{"formula": "the reaction MoO2Br2* → MoO2Br* + Br* on Si-terminated Mo3Si(110)", "xc": "r²SCAN+rVV10//rev-vdW-DF2", "remark": "the same calculation in rev-vdW-DF2 missed its lab check; it probably has a faster way to split", "transition-state energy relative to the adsorbed reactant [eV]": 0.57, "energy of the activated complex relative to the reactant in the gas phase [eV]": -3.05}
{"formula": "wurtzite GaN with B on 4.17% of the cation sites", "case": "(0001) film at +1% biaxial strain, one quasi-random Ga46B2N48 cell", "xc": "DFT (PBEsol)", "remark": "the same calculation in r2SCAN+rVV10 missed its lab check", "electronic dielectric constant in the basal plane": 5.93, "electronic contribution-only relative permittivity ε∞,33, 3 ∥ c": 6.04}
{"formula": "amorphous oxide of In and Ga in the atomic ratio 1:1", "case": "O atom (bonded to 1 In and 2 Ga; 3.33 Å from the defect) at interstitial H (charge -1; as a hydroxyl; nearest metals Ga at 2.5 Å, In at 2.6 Å, In at 2.8 Å, In at 2.9 Å and In at 3.0 Å)", "xc": "r2SCAN meta-GGA", "remark": "such values missed their lab check; a learned potential made the glass; metals trap two of the electrons, and in HSE06 such forms are almost never as stable as charge +1; includes a lasting rearrangement of the glass", "¹⁷O quadrupolar coupling constant C_Q [MHz]": 5.63, "quadrupole asymmetry parameter η": 0.20}
{"formula": "the intermediate in the aqueous cleavage of the Si-O bond of Si(OSiH3)2(OH)-OSiH3 (a cluster model of SiO2) by OH⁻ with N(CH3)4⁺", "case": "3 further explicit waters, etchant at 1 mol/L, its parts already together, associative path; at this point: adduct", "xc": "ωB97M-V/SMD//B3LYP-D4", "Wiberg bond index of the Si–O bond to the leaving group": 0.65, "net atomic charge of the silicon centre from intrinsic atomic orbitals [e]": 1.84, "charge of the departing O atom in the intrinsic atomic orbital basis [e]": -1.00}
{"formula": "amorphous In-Ga-Zn-O (In:Ga:Zn = 1:2:1)", "case": "O atom (neighbours Ga at 1.83 Å (which has 4 O), Zn at 1.89 Å (4 O), In at 2.05 Å (5 O)), defect-free, quenched sample 2, 1 eV broadening, energy scale calibrated to ZnO's measured peak", "xc": "r²SCAN with a full core hole", "remark": "such values missed their lab check; a learned potential made the glass", "O K-edge XANES onset energy at σ = 0.25 Mb [eV]": 531.85, "O K-edge XAS centroid (528–548 eV) [eV]": 538.89, "oxygen K-edge absorption peak energy (1st of 4 peaks) [eV]": 532.6, "O K-edge absorption peak energy (2nd of 4 peaks) [eV]": 535.5, "position of the 3rd of 4 oxygen K-edge X-ray absorption peaks [eV]": 537.6, "location of the 4th of 4 maxima in the O K-edge absorption cross-section [eV]": 547.4}
{"formula": "cubic In3AlAs4 (indium aluminum arsenide)", "sg": "No. 215", "case": "Mo interstitial (Mo_{i}), an ordered alloy", "xc": "DD-RSH-CAM", "remark": "a lower state may be missing; a charge may not be stable; this method missed its lab check on levels", "ZPL energy for electron capture by the +3 charge state [eV]": 0.91, "reorganization energy for electron capture by the q = +3 defect [eV]": 0.15, "average phonon energy for electron capture in charge state +3 [meV]": 27, "S (Huang–Rhys, lower bound) for e⁻ capture at q = +3": 5.8, "classical energy barrier to non-radiative electron capture by the defect in charge state +3 [eV]": 0.93, "emission peak energy for radiative electron capture in charge state +3 [eV]": 0.76}
{"formula": "excess oxygen atom in a-WN", "case": "mean over cells, no tunneling", "xc": "RPBE + harmonic transition-state theory on rescaled r²SCAN geometries and vibrations", "remark": "not checked against measurements; the glass itself settled at a site, which makes this unsure; one hop may have a higher saddle; an unconverged hop may be higher; mostly host atoms move at a saddle, so the prefactor is poor; leaves out a cell with no converged saddle; for H in metallic glasses such barriers are mostly above the measured ones; a learned potential made the glass; may be off by several orders of magnitude", "log₁₀ D (D in m²/s) at 25 °C": -40.8, "log₁₀ D (D in m²/s) at 100 °C": -34.0, "log₁₀ D (D in m²/s) at 400 °C": -21.8}
{"formula": "Mn substituting for Ru at the Σ3 (112)[1-10] symmetric tilt grain boundary in CsCl-type RuAl", "case": "4.59 solute atoms per nm²", "xc": "PBEsol + Landauer transport", "remark": "the same calculation in r2SCAN missed its lab check on pure metals' clean boundaries; the solute changed the boundary's structure; what a magnetic solute adds depends strongly on the functional; may not be converged", "spin-up channel area-specific resistance [fΩ m²]": 2.57, "specific resistance, ↓ spin channel only [fΩ m²]": 3.20}
{"formula": "O3 adsorbed on bare α-quartz SiO2(0001) with siloxane-bridge termination", "case": "coverage 0.70 per nm², intact", "xc": "r²SCAN+rVV10", "remark": "not checked against measurements", "Ead (negative values indicate attraction to the surface) [eV]": -0.24}
{"formula": "oxygen vacancy near the a-HfO2/a-Al2O3 interface", "case": "5.0 Å into the amorphous Al2O3 from interface 1, total charge 0, reaction: the O vacancy + H2 → 2 H on its cations", "xc": "HISS + transition-state theory with a kT/h prefactor", "remark": "one path at one site in one model; may include a change elsewhere in the stack; not checked against measurements", "order of magnitude, log10(k/s⁻¹), of the forward rate with zero-point vibrational energy correction at 125 °C": 9.8, "order of magnitude, log10(k/s⁻¹), of the forward rate with zero-point vibrational energy correction at 400 °C": 11.3, "base-10 logarithm of the reverse rate constant (s⁻¹) including zero-point energy at 125 °C": -31.3, "base-10 logarithm of the reverse rate constant (s⁻¹) including zero-point energy at 400 °C": -13.0}
{"formula": "Al(C2H5)2(EtCp) adsorbed on Al/Ni-terminated NiAl(110)", "xc": "detailed balance with unit sticking on rev-vdW-DF2", "remark": "this method missed its lab check on binding energies; a bond is so stretched that an adsorbate may be little more than its pieces; some starts fell apart, so it may be short-lived", "log10 k_des (s⁻¹) at 200 °C": 4.4, "log10 k_des (s⁻¹) at 300 °C": 6.9, "log10 k_des (s⁻¹) at 400 °C": 8.7}
{"formula": "reaction NiCp(NO)* + H* → Ni(NO)* + CpH* on Ni-terminated δ-Ni2Si(100) (axes b < a < c)", "xc": "optB88-vdW//rev-vdW-DF2", "remark": "the same calculation in rev-vdW-DF2 missed its lab check; the saddle is only one stage's, and another may be higher; DFT didn't follow the whole path", "activation barrier from reactants adsorbed at infinite separation [eV]": 0.62}